Crystal & Space group & System & Functional & Result \\
\hline
Re2OsC & P-6m2 & - & r²SCAN & reflectivity at 58.4 nm (TDDFT) 42.1 %; reflectivity at 30.4 nm (TDDFT) 0.99 %; 1/α at 58.4 nm (TDDFT) 4.0 nm; 1/α at 30.4 nm (TDDFT) 26.5 nm \\
MgNi3O7 & R-3 & temperature: 300 & Boltzmann equation in r2SCAN & average κL at 300 K (BTE, r2SCAN) 34.65 W/(m K); minimum over directions of the r2SCAN lattice thermal conductivity (LTC) at 300 K 6.70 W/(m K); κph anisotropy (most conductive over least conductive direction) at T = 300 K in r2SCAN 7.3; average frequency-normalised phonon broadening at 300 K at the r2SCAN level 0.6 %; fractional contribution of intermode tunnelling to κph at T = 300 K from the phonon Boltzmann equation in r2SCAN 1.34 % \\
HfNH & R-3m & - & r2SCAN+rVV10 & bulk modulus B 181 GPa \\
LiLaMg2 & P4/nmm & - & linear response in r2SCAN & electron-phonon coupling constant λ (r2SCAN) 0.20 \\
MgGeAs2 & P-4m2 & - & r²SCAN & magnetization M 0.00 Bohr magnetons per atom \\
Ba4LaO5 & I4 & - & r²SCAN & D_calc 6.29 g/cm3; signed distance to the hull of all other phases (positive above) 28 meV/atom; E_coh 5.46 eV per atom; total DOS at the Fermi energy 0.21 per eV per atom \\
orthorhombic ZnTa2O6 & - & - & r²SCAN & D_calc 8.53 g/cm3; signed distance to the hull of all other phases (positive above) -17 meV/atom; E_coh 6.62 eV per atom \\
PbBiTe4 & P-3m1 & temperature: 600, bands: hse06, carriers: holes, doping: 19 & strained cells' stresses (r2SCAN) & longitudinal modulus used as AMSET input 45 GPa \\
NaGaSe2 & C2/c & nonmagnetic calculation & r²SCAN & D_calc 4.14 g/cm3; E_coh 3.25 eV per atom \\
Li2NiSnO4 & P2/m & - & r2SCAN+U & magnetization M 0.00 Bohr magnetons per atom \\
Y5Ga2Pb13 & P4/mmm & - & r²SCAN & volume 27.5 Å³ per atom \\
CsCuO & Pnma & temperature: 300 & Boltzmann equation in PET-MAD, on a structure that the potential relaxed and DFT didn't & mean lattice thermal conductivity κL at 300 K (BTE, machine learning potential) 1.02 W/(m K); lattice contribution to the thermal conductivity at 300 K, maximum over all directions (Boltzmann transport, machine-learnt potential) 1.96 W/(m K); phonon thermal conductivity κph in the direction where it is lowest, from the Boltzmann equation with an ML potential at 300 K 0.53 W/(m K); κph anisotropy ratio (max/min, 300 K, MLFF + BTE) 3.66; κL,avg (300 K, isotopically pure, BTE, MLIP) 1.03 W/(m K); mode-averaged relative phonon linewidth ⟨Γ/ω⟩ (MLFF + BTE, 300 K) 6.98 % \\